[rev-vdW-DF2] HCl on Ir(111) with 5.8 preadsorbed I atoms per nm², 1.03 nm² cell: length of the Cl–H bond in the adsorbed state = 1.36 Å
[rev-vdW-DF2] HCl adsorbed on Rh(111) precovered with 7.0 Cl per nm², 1.01 nm² cell: length of the Cl–H bond in the adsorbed state = 1.31 Å
[rev-vdW-DF2] HCl adsorbed on the Al-terminated Al₃Ti(110) surface: length of the Cl–H bond in the adsorbed state = 1.32 Å
[rev-vdW-DF2] HCl on Mo(321) with 9.0 preadsorbed Cl atoms per nm², 1.11 nm² cell: length of the Cl–H bond in the adsorbed state = 1.30 Å